Mg₃ScAg₄ in No. 123 by r2SCAN → length of lattice vector a 4.720 Å, c-axis length 6.671 Å, mass density 6.137 g/cm^3, nearest-neighbor distance averaged over all atoms 2.883 Å